First-principles data

r2SCAN gives LuPO4 (P4/nbm) a mean clamped-ion dielectric constant of 3.485, a static refractive index n(0) averaged over directions of 1.867 and an optical anisotropy Δn (ne − no) of -0.015. Experiment gives LuPO4 (I41/amd) a refractive index of 1.855 (at 589 nm, along c).

PBEsol predicts that Al3As2Sb (P3m1) (remark: doubtful) has a mean clamped-ion dielectric constant of 10.60 and a static refractive index n(0) averaged over directions of 3.255.

EV93 gives NaCl-type BaO (biaxial ε∥ = +2.4%, (001) plane) a mean clamped-ion dielectric constant of 3.988, a static refractive index n(0) averaged over directions of 1.997 and an optical anisotropy Δn (ne − no) of 0.033. Experimentally, unstrained BaO (Fm-3m) has an electronic permittivity of 4 (square of refractive index) and a refractive index of 1.98 (at 589 nm, made by fusion).

PBEsol gives Mg2AgInS4 (Cm) (remark: doubtful) a mean clamped-ion dielectric constant of 5.976 and a static refractive index n(0) averaged over directions of 2.445.